Computed values

According to PET-OMat-S (machine-learned potential), the (11-20) surface of AlB2-type TaB2 in P6/mmm (6.2 Å film) has a surface energy per unit area of 2.52 J/m².